Simulation summary

Compound; Space group; Functional; Remark; Excess enthalpy over a mechanical mixture of F222 TiNbGe₄ and F222 HfNbGe₄ [meV per atom]
HfTiNb2Ge8; C222; DFT-r2SCAN; doubtful: it includes the strain energy of another functional's geometry; 0.697